Calculated properties

PBEsol ΔSCF on r2SCAN+rVV10 geometries run on surface-hydroxylated m-HfO2(-111) (2.3 OH_t and 2.3 OH_br per nm²), surface O atom (bonded to 3 Hf, and to Hf of the adsorbate; 1.1 Å below the adsorbate-free surface's top heavy atom) beside intact adsorbed Hf(OtBu)4, surface coverage 0.57 nm⁻² (remark: its lab check passed, but had no case like this) finished: O 1s binding energy (referenced to the vacuum level of the adsorbate-free surface, calibrated to one measured line) = 535.25 eV, O 1s chemical shift referenced to the substrate's own O 1s line = -0.09 eV
PBEsol ΔSCF on r2SCAN+rVV10 geometries run on hydroxylated α-cristobalite SiO2(101) (single silanols, 4.9 OH/nm²), surface O atom (bonded to Si, and to Sb of the adsorbate; 0.4 Å below the adsorbate-free surface's top heavy atom) beside the adsorbed product of the step O-SbCl2* + H2O → O-SbCl(OH)* + HCl (earlier: SbCl3 binds at O-H and loses Cl as HCl), surface coverage 0.61 nm⁻² (remark: its lab check passed, but had no case like this; the product may have lower forms; less sure, as electrons probably drifted into a level that the hole pulls down) finished: O 1s binding energy (referenced to the vacuum level of the adsorbate-free surface, calibrated to one measured line) = 537.24 eV, O 1s chemical shift referenced to the substrate's own O 1s line = -0.71 eV